{"formula": "rhombohedral FePt₄", "sg": "R3̄m", "xc": "DFT (r2SCAN)", "magnetisation [T]": 0.64, "spin polarisation at Fermi level [%]": 0.0}
{"formula": "C17H16O2", "sg": "P21", "xc": "r²SCAN+rVV10 shifted to the HSE06 gap", "refractive index at 589 nm (along b)": 1.76, "refractive index at 589 nm (at 11° from c)": 1.81, "refractive index at 589 nm (at 18° from a)": 1.90}